HISS run on monoclinic HfO2 (P21/c), Zr on Hf's site, net spin 0 μB at charge 0 and 1 μB at charge -1 (remark: such values missed their lab check) finished: reorganisation energy λ for q = 0, starting at the q = -1 equilibrium geometry = 0.97 eV, Huang–Rhys factor in charge state 0, starting from the geometry of charge state -1 = 18, 1D effective phonon energy ħΩ, charge 0, 0/-1 CCD = 48 meV, 1D effective phonon energy ħΩ, charge -1, 0/-1 CCD = 43 meV
HISS run on Si (silicon), substitutional gold (Au_Si), net spin 2 μB at charge +1 and 1 μB at charge 0 (remark: the spin is unsure; such values missed their lab check) finished: reorganisation energy λ for q = +1, starting at the q = 0 equilibrium geometry = 0.18 eV, Huang–Rhys factor in charge state +1, starting from the geometry of charge state 0 = 13, 1D effective phonon energy ħΩ, charge +1, +1/0 CCD = 14 meV, reorganisation energy λ for q = 0, starting at the q = +1 equilibrium geometry = 0.10 eV, Huang–Rhys factor in charge state 0, starting from the geometry of charge state +1 = 7.6, 1D effective phonon energy ħΩ, charge 0, +1/0 CCD = 13 meV
HISS run on quartz (silica) (P3_221), copper at the silicon position (Cu_Si), net spin 2 μB at charge -1 and 1 μB at charge -2 (remark: such values missed their lab check) finished: reorganisation energy λ for q = -1, starting at the q = -2 equilibrium geometry = 1.12 eV, Huang–Rhys factor in charge state -1, starting from the geometry of charge state -2 = 26, 1D effective phonon energy ħΩ, charge -1, -1/-2 CCD = 34 meV, reorganisation energy λ for q = -2, starting at the q = -1 equilibrium geometry = 1.15 eV, Huang–Rhys factor in charge state -2, starting from the geometry of charge state -1 = 28, 1D effective phonon energy ħΩ, charge -2, -1/-2 CCD = 33 meV
HISS run on beta-silicon nitride (P6_3/m), iron interstitial (Fe_i), net spin 3 μB at charge -1 and 2 μB at charge -2, in a metastable form at charge -1 (remark: a lower electronic state was found; such values missed their lab check) finished: reorganisation energy λ for q = -1, starting at the q = -2 equilibrium geometry = 1.51 eV, reorganisation energy λ for q = -2, starting at the q = -1 equilibrium geometry = 1.15 eV
r²SCAN run on 4H-SiC (P63mc), interstitial H next to interstitial N, net spin 1 μB at charge +1 and 0 μB at charge 0 (remark: such values missed their lab check) finished: reorganisation energy λ for q = +1, starting at the q = 0 equilibrium geometry = 0.41 eV, Huang–Rhys factor in charge state +1, starting from the geometry of charge state 0 = 4.8, 1D effective phonon energy ħΩ, charge +1, +1/0 CCD = 79 meV, reorganisation energy λ for q = 0, starting at the q = +1 equilibrium geometry = 0.45 eV, Huang–Rhys factor in charge state 0, starting from the geometry of charge state +1 = 5.0, 1D effective phonon energy ħΩ, charge 0, +1/0 CCD = 85 meV
DD-r²SCAN run on GaN (gallium nitride), rhenium at the gallium position (Re_Ga), net spin 1 μB at charge +1 and 0 μB at charge 0 (remark: such values missed their lab check) finished: reorganisation energy λ for q = +1, starting at the q = 0 equilibrium geometry = 0.53 eV, Huang–Rhys factor in charge state +1, starting from the geometry of charge state 0 = 12, 1D effective phonon energy ħΩ, charge +1, +1/0 CCD = 37 meV, reorganisation energy λ for q = 0, starting at the q = +1 equilibrium geometry = 0.51 eV, Huang–Rhys factor in charge state 0, starting from the geometry of charge state +1 = 12, 1D effective phonon energy ħΩ, charge 0, +1/0 CCD = 36 meV